First-principles data

| compound | symmetry | system | method | least vertical distance from the holes' band to the next, near its edge, in HSE06 [eV] |
|---|---|---|---|---|
| orthorhombic BeSiN₂ | Pna2₁ | carriers: holes | HSE06 | 0.01 |